DFT results

* SiH3Cl* → SiH2Cl* + H* step on the Si-terminated IrSi(011) slab (axes b < a < c): harmonic transition-state theory on RPBE//rev-vdW-DF2 base-10 logarithm of the per-site reverse rate constant in s⁻¹ at 300 °C and unit coverages 0.3, log10 of the reactive sticking coefficient at 300 °C -6.1
* the reaction Mo(CO)(NO)* → Mo(NO)* + CO* on Mo(110): harmonic transition-state theory on RPBE//rev-vdW-DF2 (remark: a ligand is bound by another atom than usual) base-10 logarithm of the per-site reverse rate constant in s⁻¹ at 300 °C and unit coverages 7.2
* CH3NCH* → CH2NCH* + H* on the Si-terminated NiSi2(111) surface: harmonic transition-state theory on r²SCAN+rVV10//rev-vdW-DF2 (remark: the same calculation in rev-vdW-DF2 missed its lab check on barriers; the surface itself rearranges) base-10 logarithm of the per-site reverse rate constant in s⁻¹ at 300 °C and unit coverages 6.2
* reaction WOCl4* + SiCl3* → WOCl3* + SiCl4* on the Si-terminated tetragonal WSi2(112) surface: harmonic transition-state theory on r²SCAN+rVV10//rev-vdW-DF2 (remark: the same calculation in rev-vdW-DF2 missed its lab check on barriers; the surface itself rearranges; a lower path, on which other bonds change too, may exist; the barrier may be far too high, as the path may not begin at the reactant's lowest pose; further bonds break past the saddle) base-10 logarithm of the per-site reverse rate constant in s⁻¹ at 300 °C and unit coverages -8.8
* the reaction SiCl3N(C(CH3)(NCH(CH3)2))(CH(CH3)2)* → SiCl2N(C(CH3)(NCH(CH3)2))(CH(CH3)2)* + Cl* on Si-terminated CoSi2(111): harmonic transition-state theory on RPBE//rev-vdW-DF2 base-10 logarithm of the per-site reverse rate constant in s⁻¹ at 300 °C and unit coverages -4.1, log10 of the reactive sticking coefficient at 300 °C -27.3
* CH3NH* → CH3* + NH* on the Sc/Si-terminated ScSi(010) surface (lattice parameters c < a < b): harmonic transition-state theory on optB88-vdW//rev-vdW-DF2 (remark: the same calculation in rev-vdW-DF2 missed its lab check on barriers; the program warned about an electronic state) base-10 logarithm of the per-site reverse rate constant in s⁻¹ at 300 °C and unit coverages -2.9
* CH2C* → CHC* + H* step on the Si-terminated PtSi(011) slab (axes b < a < c): harmonic transition-state theory on rev-vdW-DF2 (remark: this method missed its lab check on barriers) base-10 logarithm of the per-site reverse rate constant in s⁻¹ at 300 °C and unit coverages 4.1
* the reaction cyclo[CH(SiH)CHCHCHCH]* → (Cp)* + SiH* on Si-terminated C54-TiSi2(111): harmonic transition-state theory on r²SCAN+rVV10//rev-vdW-DF2 (remark: the same calculation in rev-vdW-DF2 missed its lab check on barriers; the surface itself rearranges) base-10 logarithm of the per-site reverse rate constant in s⁻¹ at 300 °C and unit coverages 7.6
* decomposition of chemisorbed or physisorbed SiICH2CHCH2 to surface-bound SiCH2CHCH2 and I on Ni/Si-terminated NiSi(111): harmonic transition-state theory on optB88-vdW//rev-vdW-DF2 (remark: the same calculation in rev-vdW-DF2 missed its lab check on barriers; a pose that displaces a surface atom is lower; the saddle has no imaginary mode on a rigid slab; the surface itself rearranges) base-10 logarithm of the per-site reverse rate constant in s⁻¹ at 300 °C and unit coverages 11.0
* CH2NH2(ads) → CH2(ads) + NH2(ads) on TaSi2(10-12) with Si termination: harmonic transition-state theory on optB88-vdW//rev-vdW-DF2 (remark: the same calculation in rev-vdW-DF2 missed its lab check on barriers; the surface itself rearranges) base-10 logarithm of the per-site reverse rate constant in s⁻¹ at 300 °C and unit coverages -4.8
* Al(CH3CH(CH2)CH3)2* + TaCl5* → Al(CH3CH(CH2)CH3)2Cl* + TaCl4* on the Al-terminated Al3Ta(110) surface: harmonic transition-state theory on r²SCAN+rVV10//rev-vdW-DF2 (remark: the same calculation in rev-vdW-DF2 missed its lab check on barriers; a pose with a barely broken bond is lower; the program warned about an electronic state) base-10 logarithm of the per-site reverse rate constant in s⁻¹ at 300 °C and unit coverages -1.7
* reaction AlH2(acac)* → AlH(acac)* + H* on Ni(111), acac: acetylacetonate: harmonic transition-state theory on RPBE//rev-vdW-DF2 base-10 logarithm of the per-site reverse rate constant in s⁻¹ at 300 °C and unit coverages -1.7, log10 of the reactive sticking coefficient at 300 °C -4.8